Simulation summary

crystal  case  theory  remark  Ga 1s binding energy shift without final-state effects, relative to the Ga average in the defect-free film [eV]  initial-state ΔBE(Ga 1s) vs. the same atom without the defect [eV]
amorphous InGaZnO₄ quenched at 270 K/ps  Ga atom (bonded to 4 O; 2.78 Å from the defect) at interstitial H (charge -1; as H on metal; nearest metals Ga at 1.6 Å, Ga at 2.2 Å, In at 2.2 Å, Ga at 2.8 Å and Zn at 3.0 Å)  DFT (r2SCAN)  not checked against measurements; a learned potential made the glass; usually not the lowest form at this charge; without the cell's charged background, about 0.2 eV higher per unit of positive charge; with the core hole its sign may differ  -0.27  -0.04